| Crystal | Case | Method | Remark | ¹⁷O NMR quadrupolar coupling parameter C_Q [MHz] |
|---|---|---|---|---|
| am-InGaZnO<sub>4</sub> | O atom (bonded to 1 In, 2 Ga and 1 Zn at 1.87 to 2.49 Å), defect-free quenched configuration #3 | r2SCAN with semicore states | such values missed their lab check; a learned potential made the glass; the sign means little, as η is near 1 | 3.11 |